First-principles data

With MACE-MPA-0 (machine-learned potential), we obtain for Sn4SeS3Te4 in Cm (remark: doubtful: it includes the strain energy of another functional's geometry) an enthalpy of mixing ΔH_mix from the P21/m end members SnSTe and SnSeTe of 2.884 meV atom⁻¹.

With HSE06, we obtain for Sn2SeSTe2 in Pm (remark: doubtful: it includes the strain energy of another functional's geometry) an enthalpy of mixing ΔH_mix from the P21/m end members SnSTe and SnSeTe of 1.505 meV atom⁻¹.

With r2SCAN, we obtain for Sn4Se3STe4 in Cm (remark: doubtful: it includes the strain energy of another functional's geometry) an enthalpy of mixing ΔH_mix from the P21/m end members SnSTe and SnSeTe of 0.564 meV atom⁻¹.